Calculated properties

rhombohedral LaAlO3 (R-3c), Hf on Al's site next to interstitial H, in its lowest form at each charge; HSE06 (remark: rough, as the host's stress is far from linear; it may have changed its form; not checked against measurements); change in formation energy at -2% biaxial strain in the (001) plane (charge 0) 1036 meV; change in formation energy at +1% strain under uniaxial stress along [100] in the most favourable orientation (charge 0) -202 meV
monoclinic ZrO2 (P21/c), (Cl_O + Mg_Zr) complex, most stable configuration of each charge state; HSE06 (remark: it may have changed its form; not checked against measurements); change in formation energy at -2% biaxial strain in the (001) plane (charge -1, Fermi level at the valence band top) 245 meV
wurtzite GaN (P63mc), Ca on Ga's site next to P on N's site, in its lowest form at each charge; HSE06 (remark: a charge isn't stable at this strain; not checked against measurements); change in formation energy at -2% biaxial strain in the (001) plane (charge 0) 1301 meV; change in formation energy at -1% strain under uniaxial stress along [100] in the most favourable orientation (charge 0) 214 meV
monoclinic HfO2, (C_O + La_Hf) complex, most stable configuration of each charge state; HSE06 (remark: the supercell may bias an open shell's anisotropy; it may have changed its form; not checked against measurements); change in formation energy at -2% biaxial strain in the (001) plane (charge 0) 324 meV